Computed values

Within r2SCAN meta-GGA, the calcium-vacancy pair (Ca<sub>Ga</sub>–V<sub>Ga</sub>) in β-Ga<sub>2</sub>O<sub>3</sub> [C2/m, #12] (4-fold O-coordinated Ga site (mean distance 1.84 Å) and 6-fold O-coordinated Ga site (mean distance 2.00 Å), total magnetic moment 1 μB for q = +1 and 2 μB for q = 0) (remark: the same atoms are lower as another defect; the spin is unsure; may be a broken-symmetry spin state) is found to have a mass-weighted displacement ΔQ between the charge states (+1/0) of 2.67 amu^½ Å and a largest displacement of an atom between the charge states (+1/0) of 0.36 Å.

Within HSE06 hybrid DFT, cobalt incorporated on the zinc sublattice (Co<sub>Zn</sub>) in zinc-blende ZnS [F-43m, #216] (N↑ − N↓ equivalent to 3 μB at q = 0 and 2 μB at q = -1) is found to have a mass-weighted displacement ΔQ between the charge states (0/-1) of 2.09 amu^½ Å and a largest displacement of an atom between the charge states (0/-1) of 0.15 Å.

The carbon-lithium pair (C<sub>O</sub>–Li<sub>i</sub>) in alpha-quartz SiO<sub>2</sub> [P3<sub>2</sub>21, #154] (net spin moment: 1 μB for charge +2, 2 μB for charge +1, metastable defect configuration for charge +1) was studied in HISS (remark: one charge is never the lowest (negative U); the pair isn't bound at some charges), where its mass-weighted displacement ΔQ between the charge states (+2/+1) equals 9.30 amu^½ Å and its largest displacement of an atom between the charge states (+2/+1) equals 1.07 Å.

The carbon-antimony pair (C<sub>Si</sub>–Sb<sub>Si</sub>) in Si (N↑ − N↓ equivalent to 0 μB at q = +1 and 1 μB at q = 0) was studied in DD-r2SCAN (remark: the pair isn't bound at some charges), where its mass-weighted displacement ΔQ between the charge states (+1/0) equals 2.19 amu^½ Å and its largest displacement of an atom between the charge states (+1/0) equals 0.34 Å.

Within HSE06 hybrid DFT, O on As's site next to a vacancy of Ga in zinc-blende GaAs [F-43m] (net spin 1 μB at charge -1 and 0 μB at charge -2) is found to have a mass-weighted displacement ΔQ between the charge states (-1/-2) of 3.23 amu^½ Å and a largest displacement of an atom between the charge states (-1/-2) of 0.21 Å.

a polar-face SiO<sub>2</sub>/4H-SiC structure with one O atom near the interface replaced by N (depth 0.9 Å from interface 1 into amorphous SiO<sub>2</sub>, 4H-SiC Si face (0001), site bonded to 2 Si) was studied in HSE06 hybrid DFT (remark: one site in one model; one charge is only metastable; its rebonding leaves an atom further out short of a bond; this method missed its lab check; includes rebonding), where its mass-weighted displacement ΔQ between the charge states (+1/0) equals 9.1 amu^½ Å.

Within DD-r2SCAN, vanadium (V, which isn't a vacancy) on Si's site next to a vacancy of C in 4H-SiC [P63mc] (on the hexagonal site of C and the hexagonal site of Si, net spin 1 μB at charge 0 and 0 μB at charge -1) (remark: the spin is unsure) is found to have a mass-weighted displacement ΔQ between the charge states (0/-1) of 1.63 amu^½ Å and a largest displacement of an atom between the charge states (0/-1) of 0.13 Å.

Within HSE06 hybrid DFT, nitrogen incorporated on the oxygen sublattice (N<sub>O</sub>) in hexagonal La<sub>2</sub>O<sub>3</sub> [P-3m1, #164] (N↑ − N↓ equivalent to 2 μB at q = +3 and 1 μB at q = +2) (remark: one charge is never the lowest (negative U)) is found to have a mass-weighted displacement ΔQ between the charge states (+3/+2) of 4.62 amu^½ Å and a largest displacement of an atom between the charge states (+3/+2) of 0.39 Å.